DFT results

ordered ScIn$_{0.5}$Al$_{0.5}$O$_3$ in R3, #146 was studied in MACE-MPA-0+D3(BJ) (machine-learned potential), where its E$_f$ equals -3.10 eV/atom. Ga$_2$S$_2$Te in I4$_1$md, #109 was studied in DFT-r2SCAN, where its a equals 7.133 angstrom and its unit-cell parameter c equals 10.22 angstrom. Within DFT-PBE, In2GaAlN4 in Cm is found to have a calculated energy gap of 0.70 eV. The (110) surface plane of zincblende indium(III) phosphide (slab thickness = 6.2 Å) was studied in DFT-PBEsol, where its surface formation energy equals 0.74 J m-2. Measurements on it find a surface energy of 0.86 J/m² ((110) face, fracture surface energy). Within DFT-r2SCAN, KNa$_2$TaNb$_2$O$_9$ in Pm, #6 is found to have an effective mass of electrons of 0.50 m_0. Neutral H$_{i}$ in ordered Mg$_{0.75}$Cd$_{0.25}$F$_2$ in Pmmm, #47 (36-atom simulation cell) was studied in DFT-PBE (remark: doubtful), where its total magnetic moment per cell equals 0.332 μ_B and its highest spin moment of any atom equals 0.057 μ_B. Within DFT-PBE, MgSc6HfO12 in C2 is found to have an E$_f$ of -3.30 eV/atom. The (110) surface of AlTaO4 in I41md (9.2 Å film) was studied in DFT-PBE, where its ionization potential equals 7.95 eV. Within DFT-PBEsol, the (11$\bar{2}$0) surface plane of Y$_2$Sc$_2$Si$_3$ in P$\bar{6}$m2, #187 (slab thickness = 4.7 Å) is found to have a surface formation energy of 1.11 J m-2. Within DFT-PBEsol, the (110) surface of Rb2BrI in P4/mmm (14.2 Å film) is found to have a calculated energy gap of 4.02 eV. The (110) surface of MgSnP2 in I-42d (8.4 Å film) was studied in DFT-PBE, where its ionization potential equals 5.43 eV. Within DFT-PBE, the (110) surface plane of ordered Mg$_{0.8}$Cd$_{0.2}$Ag in P4/mmm, #123 (slab thickness = 9.5 Å) is found to have an electron work function of 4.13 eV. Neutral V$_{Lu}$ (site 1 of 2) in ordered LuTa$_{0.5}$Nb$_{0.5}$O$_4$ in P2, #3 (24-atom simulation cell) was studied in DFT-r2SCAN, where its calculated widest band gap in the vicinity of the Fermi level equals 2.818 eV and its calculated occupied-unoccupied gap equals 0.585 eV. ordered Ba$_{0.5}$SrCa$_{1.5}$Hg$_2$ in Pm, #6 was studied in DFT-r2SCAN, where its average DOS within approximately ±0.4 eV of the Fermi level equals 0.820 states/eV per atom. Within PBE+D3, the (110) surface of AlN in F-43m (12.4 Å film) is found to have an ionization potential of 5.72 eV. When AlN (P63mc) is measured, the ionisation energy is 9.5 eV (air-exposed epitaxial film, unchanged after sputter and anneal, synchrotron ARUPS). Within DFT-PBE, Pd$_{Ru}$ in Ru$_2$Pt in Immm, #71 (1 out of 18) is found to have an average DOS within approximately ±0.4 eV of the Fermi level of 0.980 states/eV per atom. CdCoO$_2$ in R$\bar{3}$m, #166 was studied in DFT-PBEsol (remark: without LO-TO splitting), where its maximum zone-center phonon frequency (no LO-TO splitting) equals 417 cm-1. A two-dimensional crystal of WSTe in P6$_3$mc, #186 (2 layers thick) was studied in HSE06@PBE, where its calculated minimum direct energy gap equals 1.141 eV. Within MACE-MPA-0 (machine-learned potential), Na$_2$K$_2$H$_3$Cl in I4/mmm, #139 is found to have a mean atomic volume of 22.6 Å³ per atom. Within DFT-PBEsol, the (110) surface plane of ordered Ge$_{0.5}$Si$_{0.5}$O$_2$ in I4$_1$md, #109 (slab thickness = 8.6 Å) is found to have an ionization potential of 8.43 eV. The (100) surface of YZnAsO in P4/nmm (4.0 Å film) was studied in HSE06@PBE, where its electron affinity (EA) equals 2.98 eV. Within DFT-PBEsol, a two-dimensional crystal of TiBr$_3$ (titanium(III) bromide) is found to have a highest spin moment of any atom of 0.810 μ_B. ordered CdI$_{1.5}$Cl$_{0.5}$ in R$\bar{3}$m, #166 was studied in r²SCAN+D3(BJ), where its calculated widest band gap in the vicinity of the Fermi level equals 2.378 eV and its calculated occupied-unoccupied gap equals 2.378 eV. Li$_4$Mg$_3$Bi in Im$\bar{3}$m, #229 was studied in DFT-PBE, where its mean atomic volume equals 20.5 Å³ per atom. IrNi$_2$Pt$_2$Al$_5$ in Cm, #8 was studied in DFT-PBEsol, where its calculated energy gap equals 0.00 eV. The (11$\bar{2}$0) surface plane of ordered AlP$_{0.5}$As$_{0.25}$Sb$_{0.25}$ in R3m, #160 (slab thickness = 8.1 Å) was studied in DFT-HSE06, where its calculated energy gap equals 1.56 eV. Within DFT-r2SCAN, the (100) surface of ThGeO4 in I41/amd (10.9 Å film) is found to have an electron affinity (EA) of 2.92 eV. A neutral Sc vacancy (site 2 of 2) in Sc3AlGa2N6 in C2/m (36-atom cell) was studied in DFT-PBE, where its average displacement of first-nearest-neighbor atoms away from the defect site equals 0.112 angstrom and its max. displacement of host atoms equals 0.135 angstrom. The (10$\bar{1}$0) surface plane of AuCuSb$_2$ in P$\bar{3}$m1, #164 (slab thickness = 7.5 Å) was studied in DFT-PBEsol, where its electron work function equals 4.34 eV. A two-dimensional crystal of ordered W$_{0.5}$Mo$_{0.5}$Se$_{1.5}$Te$_{0.25}$S$_{0.25}$ was studied in MACE-MPA-0 (machine-learned potential), where its E$_{mix}$ (reference: WMoSe$_3$Te and WMoSe$_3$S sheets of the same type) equals -2.496 meV atom⁻¹. Within MACE-MPA-0 (machine-learned potential), the (110) surface of L10 NiFe in P4/mmm (7.0 Å film) is found to have a surface formation energy of 2.57 J m-2. Within DFT-r2SCAN, the (100) surface plane of Al$_3$Sn in I4/mmm, #139 (slab thickness = 10.6 Å) is found to have an average DOS within approximately ±0.2 eV of the Fermi level of 0.382 states/eV per atom.